## single manganese adatom at an A-type step, with its square microfacet, on Au(111)
RPBE results
remark: the same calculation in r2SCAN+rVV10 missed its lab check on barriers
upper-terrace surface diffusion activation energy, hop mechanism: 0.099 eV
edge-diffusion activation barrier at the lower step edge (hop mechanism): 0.495 eV
E_hop for descent over the step (from the upper edge): 0.345 eV
ES barrier for descent by hopping, E_saddle(step) − E_saddle(terrace): 0.209 eV
Eex for descent of the step (from the upper edge): 0.002 eV
Ehrlich–Schwoebel barrier for exchange (step-descent saddle energy minus terrace saddle energy): -0.134 eV

## single Nb adatom at a close-packed step of V(110)
DFT-PBEsol results
remark: the same calculation in r2SCAN+rVV10 missed its lab check on barriers
upper-terrace surface diffusion activation energy, hop mechanism: 0.140 eV
edge-diffusion activation barrier at the lower step edge (hop mechanism): 0.193 eV
E_hop for descent over the step (from the upper edge): 1.374 eV
ES barrier for descent by hopping, E_saddle(step) − E_saddle(terrace): 1.235 eV
Eex for descent of the step (from the upper edge): 0.121 eV
Ehrlich–Schwoebel barrier for exchange (step-descent saddle energy minus terrace saddle energy): -0.018 eV